DFT results

GGA-PBEsol predicts that Hg₂Cd₅S₆Se [Imm2, #44] has an average volume per atom of 25 Å3/atom. r²SCAN predicts that Al₂Ga₃P₂As₃ [R3m, #160] has a formation enthalpy of -0.6 eV per atom. HSEsol gives Au₅Ti [Cmmm, #65] (P = 15 GPa) an average volume per atom of 16 Å3/atom. r²SCAN gives Zn2SnSe4 [I-4] (at 6 GPa) a wavenumber of the lowest-lying optical phonon at the Brillouin zone centre (negative if imaginary) of 68.94 cm⁻¹, a mean high-frequency relative permittivity of 7.674 and a zero-frequency electronic refractive index (directional average) of 2.770. GGA-PBEsol predicts that TiNa₂Se₃ [Imm2, #44] (in the Ag₂TiSe₃ lattice) has a calculated direct gap E_g,dir of 1.828 eV. optB86b-vdW predicts that CuAg₂Mo [I4/mmm, #139] has an average volume per atom of 15 Å3/atom. TM predicts that MgHgCd₂S₄ [R3m, #160] has a calculated VBM–CBM gap of 0.9 eV. r2SCAN+rVV10 predicts that Ag₅Au₂ [C2/m, #12] has a formation enthalpy of -0.1 eV per atom. r2SCAN+rVV10 gives SnHf₂S₃Se₃ [R3, #146] an average volume per atom of 24 Å3/atom. PET-OMAD-S (machine-learned potential) predicts that Cs3Li2Br5 [Imm2] has a formation enthalpy of -1.8 eV per atom. OFR2 predicts that Ti2CuHg [P4/mmm] has an average volume per atom of 16 Å3/atom. r²SCAN predicts that NbY₂KO₆ [C2/m, #12] has an average volume per atom of 14 Å3/atom.